First-principles data

RPBE + Boltzmann transport run on CsCl-type MgRh (space group No. 221) (remark: the same calculation in r2SCAN missed its lab check) finished: electron mean free path λ at 295 K, from the ρλ product and the phonon-limited resistivity = 16.1 nm, λe (current-weighted, T = 295 K) = 16.8 nm
RPBE + Boltzmann transport run on Cu2HfIn (space group Fm-3m) (remark: the same calculation in r2SCAN missed its lab check) finished: electron mean free path λ at 295 K, from the ρλ product and the phonon-limited resistivity = 9.38 nm, λe (current-weighted, T = 295 K) = 9.54 nm
r2SCAN + Boltzmann transport run on NiAs-type PtBi (space group P63/mmc) (remark: this method missed its lab check) finished: EMFP at 295 K, ∥ a (ρλ product / phonon-limited resistivity) = 8.83 nm, electron mean free path in the c direction at 295 K, as the ρλ product over the electron-phonon resistivity = 8.28 nm, current-weighted electron mean free path along the a axis at 295 K = 9.20 nm, current-weighted average electronic mean free path in the c direction at 295 K = 9.38 nm
RPBE + Boltzmann transport run on B1 Lu1 Ni4 (space group No. 191) (remark: the same calculation in r2SCAN missed its lab check) finished: EMFP at 295 K, ∥ a (ρλ product / phonon-limited resistivity) = 8.65 nm, electron mean free path in the c direction at 295 K, as the ρλ product over the electron-phonon resistivity = 9.03 nm, current-weighted electron mean free path along the a axis at 295 K = 10.2 nm, current-weighted average electronic mean free path in the c direction at 295 K = 9.80 nm
r2SCAN+SOC + Boltzmann transport run on Heusler Cu2HfAl (remark: the same calculation in r2SCAN missed its lab check) finished: electron mean free path λ at 295 K, from the ρλ product and the phonon-limited resistivity = 9.01 nm, λe (current-weighted, T = 295 K) = 9.14 nm
r2SCAN+SOC + Boltzmann transport run on Ge2 Lu1 Ni2 (space group No. 139) (remark: the same calculation in r2SCAN missed its lab check) finished: EMFP at 295 K, ∥ a (ρλ product / phonon-limited resistivity) = 3.97 nm, electron mean free path in the c direction at 295 K, as the ρλ product over the electron-phonon resistivity = 5.40 nm, current-weighted electron mean free path along the a axis at 295 K = 5.12 nm, current-weighted average electronic mean free path in the c direction at 295 K = 6.12 nm
PBEsol + Boltzmann transport run on B4 V3 (space group No. 71) (remark: the same calculation in r2SCAN missed its lab check) finished: EMFP at 295 K, ∥ a (ρλ product / phonon-limited resistivity) = 10.0 nm, EMFP at 295 K, ∥ b (ρλ product / phonon-limited resistivity) = 9.69 nm, electron mean free path in the c direction at 295 K, as the ρλ product over the electron-phonon resistivity = 10.4 nm, current-weighted electron mean free path along the a axis at 295 K = 10.7 nm, b-axis electron mean free path at 295 K (current-weighted average) = 10.5 nm, current-weighted average electronic mean free path in the c direction at 295 K = 11.2 nm
r2SCAN + Boltzmann transport run on Al8Mo3 (space group C2/m) (remark: this method missed its lab check; it has a gap in HSE06, so may be no metal) finished: λxx at 295 K from ρλ divided by the phonon-limited resistivity, along a = 21.4 nm, electron mean free path at 295 K, as ρλ over the phonon-limited resistivity, yy, along b = 17.9 nm, zz electron mean free path at 295 K, as ρλ over the phonon-limited resistivity = 24.6 nm, electron MFP weighted by current contribution, xx component along a, T = 295 K = 32.8 nm, current-weighted electronic mean free path along b (yy) at T = 295 K = 29.6 nm, ⟨λ⟩_zz at 295 K, current-weighted = 36.8 nm
RPBE + Boltzmann transport run on C15 Al2Ca (space group No. 227) (remark: the same calculation in r2SCAN missed its lab check) finished: electron mean free path λ at 295 K, from the ρλ product and the phonon-limited resistivity = 10.8 nm, λe (current-weighted, T = 295 K) = 11.2 nm
r2SCAN + Boltzmann transport run on B20 PdAl (remark: this method missed its lab check) finished: electron mean free path λ at 295 K, from the ρλ product and the phonon-limited resistivity = 14.0 nm, λe (current-weighted, T = 295 K) = 15.8 nm
r2SCAN + Boltzmann transport run on Cu3 Sn1 (space group No. 194) (remark: this method missed its lab check) finished: EMFP at 295 K, ∥ a (ρλ product / phonon-limited resistivity) = 13.1 nm, electron mean free path in the c direction at 295 K, as the ρλ product over the electron-phonon resistivity = 15.5 nm, current-weighted electron mean free path along the a axis at 295 K = 13.7 nm, current-weighted average electronic mean free path in the c direction at 295 K = 16.5 nm
RPBE + Boltzmann transport run on Ir1 Zr1 (space group No. 63) (remark: the same calculation in r2SCAN missed its lab check) finished: EMFP at 295 K, ∥ a (ρλ product / phonon-limited resistivity) = 12.2 nm, EMFP at 295 K, ∥ b (ρλ product / phonon-limited resistivity) = 10.2 nm, electron mean free path in the c direction at 295 K, as the ρλ product over the electron-phonon resistivity = 13.1 nm, current-weighted electron mean free path along the a axis at 295 K = 12.9 nm, b-axis electron mean free path at 295 K (current-weighted average) = 11.9 nm, current-weighted average electronic mean free path in the c direction at 295 K = 14.3 nm
r2SCAN+SOC + Boltzmann transport run on CaRh2Ge2 (space group I4/mmm) (remark: the same calculation in r2SCAN missed its lab check) finished: EMFP at 295 K, ∥ a (ρλ product / phonon-limited resistivity) = 12.8 nm, electron mean free path in the c direction at 295 K, as the ρλ product over the electron-phonon resistivity = 16.1 nm, current-weighted electron mean free path along the a axis at 295 K = 13.8 nm, current-weighted average electronic mean free path in the c direction at 295 K = 16.4 nm
RPBE + Boltzmann transport run on MoPt (space group Pmma) (remark: the same calculation in r2SCAN missed its lab check) finished: EMFP at 295 K, ∥ a (ρλ product / phonon-limited resistivity) = 4.03 nm, EMFP at 295 K, ∥ b (ρλ product / phonon-limited resistivity) = 4.07 nm, electron mean free path in the c direction at 295 K, as the ρλ product over the electron-phonon resistivity = 4.14 nm, current-weighted electron mean free path along the a axis at 295 K = 4.71 nm, b-axis electron mean free path at 295 K (current-weighted average) = 5.18 nm, current-weighted average electronic mean free path in the c direction at 295 K = 5.21 nm
r2SCAN+SOC + Boltzmann transport run on molybdenum phosphide (MoP) (space group No. 187) (remark: the same calculation in r2SCAN missed its lab check) finished: EMFP at 295 K, ∥ a (ρλ product / phonon-limited resistivity) = 10.5 nm, electron mean free path in the c direction at 295 K, as the ρλ product over the electron-phonon resistivity = 10.1 nm, current-weighted electron mean free path along the a axis at 295 K = 10.8 nm, current-weighted average electronic mean free path in the c direction at 295 K = 10.8 nm
RPBE + Boltzmann transport run on Co2 Hf1 Si2 (space group No. 139) (remark: the same calculation in r2SCAN missed its lab check) finished: EMFP at 295 K, ∥ a (ρλ product / phonon-limited resistivity) = 8.02 nm, electron mean free path in the c direction at 295 K, as the ρλ product over the electron-phonon resistivity = 9.92 nm, current-weighted electron mean free path along the a axis at 295 K = 9.48 nm, current-weighted average electronic mean free path in the c direction at 295 K = 10.4 nm
r2SCAN + Boltzmann transport run on Li1 Pt7 (space group No. 225) (remark: this method missed its lab check) finished: electron mean free path λ at 295 K, from the ρλ product and the phonon-limited resistivity = 4.85 nm, λe (current-weighted, T = 295 K) = 5.97 nm
PBEsol + Boltzmann transport run on Be1 Ta2 (space group No. 140) (remark: the same calculation in r2SCAN missed its lab check; the mean free path is too short for Boltzmann transport to be reliable) finished: EMFP at 295 K, ∥ a (ρλ product / phonon-limited resistivity) = 3.14 nm, electron mean free path in the c direction at 295 K, as the ρλ product over the electron-phonon resistivity = 2.97 nm, current-weighted electron mean free path along the a axis at 295 K = 3.74 nm, current-weighted average electronic mean free path in the c direction at 295 K = 3.40 nm
RPBE + Boltzmann transport run on ScOs2 (space group P63/mmc) (remark: the same calculation in r2SCAN missed its lab check; the mean free path is too short for Boltzmann transport to be reliable) finished: EMFP at 295 K, ∥ a (ρλ product / phonon-limited resistivity) = 1.67 nm, electron mean free path in the c direction at 295 K, as the ρλ product over the electron-phonon resistivity = 1.69 nm, current-weighted electron mean free path along the a axis at 295 K = 1.96 nm, current-weighted average electronic mean free path in the c direction at 295 K = 1.91 nm
r2SCAN + Boltzmann transport run on MnP-type palladium monosilicide (space group No. 62) (remark: this method missed its lab check) finished: EMFP at 295 K, ∥ a (ρλ product / phonon-limited resistivity) = 8.95 nm, EMFP at 295 K, ∥ b (ρλ product / phonon-limited resistivity) = 8.92 nm, electron mean free path in the c direction at 295 K, as the ρλ product over the electron-phonon resistivity = 10.1 nm, current-weighted electron mean free path along the a axis at 295 K = 9.39 nm, b-axis electron mean free path at 295 K (current-weighted average) = 9.40 nm, current-weighted average electronic mean free path in the c direction at 295 K = 10.4 nm
RPBE + Boltzmann transport run on beta-LiPb (remark: the same calculation in r2SCAN missed its lab check; the phonons aren't converged; the lattice has imaginary phonons at 295 K in one or more functionals) finished: electron mean free path λ at 295 K, from the ρλ product and the phonon-limited resistivity = 5.83 nm, λe (current-weighted, T = 295 K) = 6.00 nm
r2SCAN + Boltzmann transport run on Cu3Au-type HfIr3 (remark: this method missed its lab check) finished: electron mean free path λ at 295 K, from the ρλ product and the phonon-limited resistivity = 8.02 nm, λe (current-weighted, T = 295 K) = 10.2 nm
r2SCAN+SOC + Boltzmann transport run on YIr2Si2 (space group I4/mmm) (remark: the same calculation in r2SCAN missed its lab check) finished: EMFP at 295 K, ∥ a (ρλ product / phonon-limited resistivity) = 8.15 nm, electron mean free path in the c direction at 295 K, as the ρλ product over the electron-phonon resistivity = 10.4 nm, current-weighted electron mean free path along the a axis at 295 K = 9.84 nm, current-weighted average electronic mean free path in the c direction at 295 K = 11.2 nm
RPBE + Boltzmann transport run on Pd2Be (space group I4/mmm) (remark: the same calculation in r2SCAN missed its lab check) finished: EMFP at 295 K, ∥ a (ρλ product / phonon-limited resistivity) = 27.3 nm, electron mean free path in the c direction at 295 K, as the ρλ product over the electron-phonon resistivity = 19.3 nm, current-weighted electron mean free path along the a axis at 295 K = 29.9 nm, current-weighted average electronic mean free path in the c direction at 295 K = 20.9 nm